Simulation summary

1. Ba2YGeTe5 (Cmc2_1, No. 36): r²SCAN+rVV10 states at Fermi level with spin-orbit coupling 0.07 per eV per atom
2. Co3Ni2Ir2 (C2/m, No. 12): r²SCAN states at Fermi level with spin-orbit coupling 0.79 per eV per atom, cohesive energy with spin-orbit coupling 5.10 eV/atom
3. Pd7SnSe2 (I4/mmm): r²SCAN states at Fermi level with spin-orbit coupling 0.61 per eV per atom
4. Cs4La3PaS8 (R-3m, No. 166): r²SCAN+rVV10 states at Fermi level with spin-orbit coupling 0.46 per eV per atom
5. HfNb2Pd5Pt4 (I4/mmm, No. 139): r²SCAN states at Fermi level with spin-orbit coupling 0.40 per eV per atom
6. AuGeTe (P3m1, No. 156): r²SCAN states at Fermi level with spin-orbit coupling 0.41 per eV per atom
7. BaPdAuSn2 (P4/nmm, No. 129): r²SCAN states at Fermi level with spin-orbit coupling 0.49 per eV per atom
8. HfIrSn (P-62m, No. 189): r²SCAN states at Fermi level with spin-orbit coupling 0.18 per eV per atom